* bare W(100), one impact of a neutral 25 eV He atom, incident along the normal, on a line that passes 1.87 Å from W at the top and 1.94 Å from W at the top, slab at 0 K: r²SCAN molecular dynamics (remark: one trajectory, not a mean) depth of the lowest point of the He trajectory below the topmost target atom (negative above it) 0.56 Å, smallest projectile–W internuclear distance during the collision 1.02 Å, largest kinetic energy acquired by a recoiling W atom of the target 1.73 eV
* the reaction Si(CH3)2(N(C(CH3)(NCH3))(CH3))* → Me-amd* + Si(CH3)2* on Cu(111), Me-amd: N,N'-dimethylacetamidinate: RPBE//rev-vdW-DF2 (remark: not checked against measurements) ΔE_rxn (species adsorbed separately) 0.25 eV
* dissociation of adsorbed CHOH into HCO* and H* on Si-terminated NbSi2(10-12): harmonic transition-state theory on optB88-vdW//rev-vdW-DF2 (remark: the same calculation in rev-vdW-DF2 missed its lab check on barriers; the surface itself rearranges) base-10 logarithm of the forward reaction rate constant in s⁻¹ at 200 °C 9.6, base-10 logarithm of the forward reaction rate constant in s⁻¹ at 300 °C 10.2, base-10 logarithm of the forward reaction rate constant in s⁻¹ at 400 °C 10.7, base-10 logarithm of the per-site reverse rate constant in s⁻¹ at 300 °C and unit coverages 3.3
* a-SiO2/a-InGaZnO4 interface with a nearby oxygen vacancy, mixed In/Si/Zn coordination (1/1/1), 0.7 Å inside a-InGaZnO4 from interface 2, E_F at the top of the a-InGaZnO4 valence band, μ set by molecular O2: HISS (remark: one site in one model; a lower structure may be missing; not checked against measurements) defect formation energy in charge state +2 -2.50 eV
* InGaZnO4 quenched into the amorphous state at 270 K ps⁻¹, In atom (neighbours O at 2.06, 2.15, 2.19, 2.20, 2.21 and 2.37 Å; nearest metal Ga at 3.09 Å; 3.48 Å from the defect) at interstitial H (charge 0; as H on metal; nearest metals Zn at 1.7 Å, Ga at 2.4 Å, Zn at 2.5 Å, Ga at 2.8 Å and In at 3.0 Å): HSE06 on r²SCAN geometries (remark: a learned potential made the glass; the structure isn't a minimum in HSE06; this form is never the stable one in HSE06) s-orbital spin population in the atom's PAW sphere -0.001 electrons, p component of the local spin magnetization in the PAW sphere -0.001 electrons, atomic d spin population ρ_d within the PAW radius 0.001 electrons
* COS adsorbed on Si(100)-(2×1), with one OH and one H on each dimer, and every OH on the same side of the row, coverage 0.85 per nm², intact: HSE06-D3//r²SCAN+rVV10 (remark: not checked against measurements; at best metastable, as a reacted form is lower in r2SCAN+rVV10) adsorption energy E_ads (negative = exothermic) -0.28 eV
* Sc-doped polar orthorhombic ZrO2 (Pca2₁) with Sc on 6.25% of cation sites and charge-compensating vacancies on 1.56% of O sites, (111) epitaxial film, biaxial strain of -2%, alloy modelled by one Zr30Sc2O63 SQS, spatially uniform switching via a tetragonal structure: PBEsol (remark: not checked against measurements; probably an upper bound) switching barrier E_b 22.9 meV per formula unit
* dissociation of adsorbed CH2CHCH into adsorbed C2H2 and CH2 on the Si-terminated NiSi2(111) surface: harmonic transition-state theory on rev-vdW-DF2 (remark: this method missed its lab check on barriers) base-10 logarithm of the forward reaction rate constant in s⁻¹ at 200 °C -7.1, base-10 logarithm of the forward reaction rate constant in s⁻¹ at 300 °C -3.6, base-10 logarithm of the forward reaction rate constant in s⁻¹ at 400 °C -1.1, base-10 logarithm of the per-site reverse rate constant in s⁻¹ at 300 °C and unit coverages 4.6
* cubic yttria (space group Ia-3), substitutional Si impurity at the Y site neighboring a vacancy on the O sublattice, most stable configuration of each charge state: r2SCAN (remark: the supercell may bias an open shell's anisotropy; not checked against measurements) algebraically smallest eigenvalue of P_ij, the elastic dipole tensor, in the +2 charge state with E_F at the valence-band edge (positive if the crystal expands) -14.7 eV, middle principal elastic dipole moment at charge +2, Fermi level at VBM (sign convention: positive expands the crystal) -12.6 eV, largest principal value of the elastic dipole tensor in charge state +2 with the Fermi level at the VBM (positive for lattice expansion) -8.5 eV
* dissociation of MnI(CO)3 into Mn(CO)3 and I in the gas phase: r²SCAN-D4//ωB97X-D3(BJ) (remark: not checked against measurements; the double hybrid and the other functionals disagree; a ground state's spin is unsure) bond cleavage energy at 0 K 3.10 eV
* cubic zirconium mononitride (space group Fm-3m), Mo diffusing by the vacancy mechanism, on the Zr sublattice, in a pair with one Zr vacancy: r2SCAN (remark: not checked against measurements; activation energies built on it missed their lab check) E_m (3D) 3.93 eV, maximum saddle-point energy of the dopant-moving jumps, with the lowest dopant–vacancy pair as zero 3.93 eV
* a-Al2O3 with an OH site density of 7.2 sites/nm², reaction SiH3(nBu) → SiH2(nBu)* + H* (SiH3(nBu) = butylsilane), 1.11 nm² supercell, gas pressure 10 Pa: transition-state theory on optB88-vdW//r²SCAN+rVV10 (remark: r2SCAN+rVV10 missed its lab check on sticking probabilities; includes a surface proton's move; one patch of a glass that a learned potential made; the product can fall back, so it assumes a further step that takes 1 s; the product is barely a minimum; the slab has a lower form; with estimated vibrations) log10 of net reaction events per site per second at 150 °C, disregarding competing reactions -16.2, log10 of net reaction events per site per second at 250 °C, disregarding competing reactions -16.1, log10 of net reaction events per site per second at 350 °C, disregarding competing reactions -16.0, log10 of net reaction events per site per second at 450 °C, disregarding competing reactions -15.9
* a-SiO2 with an OH site density of 4.1 sites/nm², reaction O-H* + Ru(EtCp)2 → O-Ru(EtCp)* + EtCpH (Ru(EtCp)2 = bis(ethylcyclopentadienyl)ruthenium) at a full inhibitor layer of 2,2,6,6-tetramethyl-3,5-heptanedione (enol) (bound by Hthd + OH* → C11H19O2* + H2O; 1.4 per nm²), less one molecule per cell,, 1.45 nm² supercell, gas pressure 10 Pa: transition-state theory on optB88-vdW//r²SCAN+rVV10 (remark: not checked against measurements; one patch of a glass that a learned potential made; the product can fall back, so it assumes a further step that takes 1 s; the slab has a lower form; with estimated vibrations) log10 of net reaction events per site per second at 150 °C, disregarding competing reactions -5.7, log10 of net reaction events per site per second at 250 °C, disregarding competing reactions -6.6, log10 of net reaction events per site per second at 350 °C, disregarding competing reactions -7.8
* F on O's site in amorphous In-Ga-Zn oxide (In:Ga:Zn = 10:1:1), at an O site originally bonded to Ga at 1.84 Å, In at 2.04 Å, In at 2.14 Å: DD-PBE0 (remark: a learned potential made the glass; not checked against measurements; one site in one model; includes a lasting rearrangement of the glass) (+/-) level's depth below the conduction band minimum -0.48 eV
* polar o-Hf0.5Zr0.5O2 co-doped with cation-site Ga (6.25%) and anion-site F (3.12%), all stresses relaxed to zero, one SQS model Hf15Zr15Ga2O62F2, homogeneous (not domain-wall) switching with polar and spacer layers swapped: PBEsol (remark: the same calculation in r2SCAN+rVV10 missed its lab check; another path to the same state is lower; real films switch at far lower fields) intrinsic coercive field from max. dE/dP along the path, forward switching 14.5 MV/cm, E_c (intrinsic, max. path slope, backward) 9.8 MV/cm
* EI fragmentation NbO2(OH) + e⁻ → [OH]⁺ + NbO2 + 2e⁻ (gas phase): B2GP-PLYP-D3(BJ)//ωB97X-D3(BJ) (remark: not checked against measurements) reaction threshold energy from thermochemistry at 0 K 17.80 eV
* surface reaction between AlH3Cl* and MoO2Cl* giving MoHO2Cl* and AlH2Cl* on molybdenum (110): r²SCAN+rVV10//rev-vdW-DF2 (remark: this method puts whole depositions too far uphill; a bond is so stretched that an adsorbate may be little more than its pieces) ΔE_rxn (species adsorbed separately) -0.31 eV
* clean Co(0001), reaction MoCl5 → MoCl4* + Cl* at a full inhibitor layer of 3-hexyne (bound by hexyne → C6H9* + ½ H2; 3.4 per nm²), surface cell area 1.47 nm²: optB88-vdW//r²SCAN+rVV10 (remark: not checked against measurements; a product has no bond to the surface, and might desorb) adsorbed-product state energy with respect to the isolated reactants -1.64 eV
* InAs (F-43m) with 6.25% of the As atoms replaced by Ge (1.1×10²¹ cm⁻³), ordered neutral dopants, r2SCAN+rVV10 lattice parameters of the pristine host, spin-orbit coupling neglected: LAK on r²SCAN geometries (remark: the same calculation in HSE06 missed its lab check) optical band gap widening of the undoped host with the same number of holes in the rigid-band model 0.534 eV, optical effective mass m*_opt (undoped host, rigid bands, same hole concentration) 0.516 m_0, unscreened plasma frequency ħω_p (rigid-band model of the undoped host, same hole density) 1.72 eV
* CH3NHC(a) → CH2NHC(a) + H(a) on the Ru(10-11) facet: harmonic transition-state theory on r²SCAN+rVV10//rev-vdW-DF2 (remark: the same calculation in rev-vdW-DF2 missed its lab check on barriers) base-10 logarithm of the forward reaction rate constant in s⁻¹ at 200 °C 5.5, base-10 logarithm of the forward reaction rate constant in s⁻¹ at 300 °C 6.8, base-10 logarithm of the forward reaction rate constant in s⁻¹ at 400 °C 7.7, base-10 logarithm of the per-site reverse rate constant in s⁻¹ at 300 °C and unit coverages 5.5
* amorphous oxide with a metal composition of In:Ga:Zn = 3:1:2, O atom (of a hydroxyl; neighbours In at 2.32 Å (which has 6 O), In at 2.34 Å (6 O), In at 2.36 Å (6 O); H at 0.972 Å; 0.97 Å from the defect) at interstitial H (charge +1; as a hydroxyl; nearest metals In at 2.6 Å, In at 2.6 Å, In at 2.7 Å, In at 3.1 Å and In at 3.3 Å): LAK on r²SCAN geometries (remark: such values missed their lab check; a learned potential made the glass) C_Q (e²qQ/h) of ¹⁷O -6.05 MHz, quadrupole asymmetry parameter η 0.37
* cyclo[C(CH2CH3)(SiH3)CHCHCHCH] adsorbed on Co/Si-terminated CoSi2(110): optB88-vdW//rev-vdW-DF2 (remark: the same calculation in rev-vdW-DF2 missed its lab check) E_ads (negative if bound) -1.40 eV, E_f [CH4(g)/SiH4(g)/H2(g) reference] 5.79 eV
* hexagonal lithium monoboride (space group P6_3/mmc), after r2SCAN structural relaxation: r2SCAN (remark: the lattice has imaginary phonons at 295 K in one or more functionals) average Fermi velocity 8.57 ×10⁵ m/s
* reaction Rh(hfac)* + O* → Rh* + CF3C(O)2CHC(CF3)O* on Rh(111), hfac: hexafluoroacetylacetonate: harmonic transition-state theory on r²SCAN+rVV10//rev-vdW-DF2 (remark: the same calculation in rev-vdW-DF2 missed its lab check on barriers; the saddle is only one stage's, and another may be higher; DFT didn't follow the whole path; the slab's lower magnetic state isn't used) log10 k_fwd (s⁻¹ per site, unit coverages) at 200 °C -4.2, log10 k_fwd (s⁻¹ per site, unit coverages) at 300 °C -1.3, log10 k_fwd (s⁻¹ per site, unit coverages) at 400 °C 0.8, base-10 logarithm of the per-site reverse rate constant in s⁻¹ at 300 °C and unit coverages 7.5
* single Cu adatom at a square-microfacet (A-type) step on the Ir(111) surface: r²SCAN+rVV10 (remark: this method missed its lab check on metal adatoms) E_ad at the lower side of the step edge (isolated-atom reference, negative = stable) -4.670 eV
* ZrF4(s) (space group C2/c), etch reaction ZrF4(s) + 2 iPrOH(g) → ZrF2(OiPr)2(g) + 2 HF(g): r²SCAN+rVV10 ΔE_overall per atom removed 3.37 eV
* bare anatase TiO2(101), reaction Ti(HCOO)3* + HCOOH(g) → Ti(HCOO)4* + H* (on O) at a top Ti atom (originally bonded to 5 O), 1.55 nm² cell: ωB97M-V//r²SCAN+rVV10 (remark: not checked against measurements; a state may be metastable; the last uptake includes an O atom's return to its site) energy of reaction for ligand uptake -1.24 eV
* a-HfO2/a-SiO2 stack, Si atom (bonded to 3 O at 1.58 to 1.62 Å and 1 F at 1.63 Å; bonded to the added F; 1.4 Å into the amorphous SiO2 from the interface) at an O vacancy with added F (charge +1; 0.1 Å into the amorphous HfO2 from the interface) in a stack: HSE06 ΔSCF (remark: atoms' shifts narrowly missed their lab check; one small model of the interface; the frozen core made Si's shifts 12% too large in test molecules) Si 2p BE shift (reference: mean peak position inside the amorphous SiO2, defect absent) 1.37 eV
* bixbyite indium(III) oxide (space group Ia-3), substitutional F impurity at the O site neighboring a substitutional Mg impurity at the In site, charge 0, on the In site with 6 O at 2.18 Å, atom: Mg with 5 O at 2.06 to 2.14 Å and 1 F at 2.17 Å, part of the defect: PBEsol ΔSCF on r²SCAN geometries (remark: such values missed their lab check, which had only other elements; the frozen core may make Mg's shifts 10 to 20% too large) Mg 2p XPS chemical shift vs. Mg on the In site (q = -1) 0.50 eV
* Ga(C2H7N)H3 (solid, SMILES for C2H7N: CNC), C2/c molecular crystal with 4 formula units in the primitive unit cell: PBE0-D4//rev-vdW-DF2 (remark: the same calculation in rev-vdW-DF2 missed its lab check on differences between like compounds; melting and decomposition are ignored; this method overstates metal-organics' vapor pressures, on average over tenfold) log10 vapour pressure (Pa) at -25 °C -1.2, log10 vapour pressure (Pa) at 25 °C 1.4, log10 vapour pressure (Pa) at 75 °C 3.3, sublimation temperature at 1 Torr vapor pressure 316 K
* AlI3(a) → AlI2(a) + I(a) on CoAl(110)-Al/Co: harmonic transition-state theory on rev-vdW-DF2 (remark: this method missed its lab check on barriers; it probably has a faster way to split) log10 of the reaction probability per gas-surface collision at 300 °C 0.0
* aluminum vacancy at the aluminum/lithium-terminated (111) face of Al3Li in the L12 structure, most stable of the surface-atom displacements tried in the original surface cell: RPBE + transition-state theory with r²SCAN vibrations (remark: the same calculation in r2SCAN missed its lab check on pure metals' adatoms; its lowest form is Al vacancy plus Li on Al's site plus Al on Li's site; a lower form of the defect may exist; this form of the face wouldn't be stable in equilibrium) log10[D_d (cm²/s)] across [10-1] at T = 300 °C -7.0, log10(δD_s / cm³ s⁻¹) at 100 °C across [10-1], stoichiometric crystal -21.9, log10(δD_s / cm³ s⁻¹) at 300 °C across [10-1], stoichiometric crystal -17.7, log10(δD_s / cm³ s⁻¹) at 400 °C across [10-1], stoichiometric crystal -16.5